Compound	Symmetry	Case	Functional	Result
SrMg2Al	P4/mmm, No. 123	-	PET-MAD-S 1.6 (machine-learned potential)	bulk modulus 32 GPa
Ta2NbCo3Ge3	Ima2, No. 46	-	DFT (PBE)	volume 14.3 Å³ per atom
tetragonal WSi2	I4/mmm	-1% biaxial strain in the (001) plane	DFT (PBEsol)	strain normal to the (001) plane 0.389 %
Ca2ZrTiO6	Fm-3m	-	HSE06 hybrid DFT	calculated band gap 4.06 eV
Hf2PtNiGe2	P-4m2, No. 115	+2% biaxial strain parallel to (001), zero out-of-plane strain	DFT (PBEsol)	energy relative to the unstrained cell 14.83 meV/atom; mean in-plane stress, positive in tension 6.420 GPa
LiAg2Cd	Fm-3m, No. 225	-	DFT (PBE)	density of states within about 0.2 eV of the Fermi level 0.313 states/eV per atom; mean Fermi velocity 11.47 10⁵ m/s
Ti2Nb3N5	R-3m	at 20 GPa	DFT (PBE)	density of states within about 0.2 eV of the Fermi level 0.434 states/eV per atom
GeSi5	Imm2, No. 44	at p = 6 GPa	PET-OMat-S (machine-learned potential)	lowest optical phonon at the zone centre (negative if imaginary) 112.2 cm⁻¹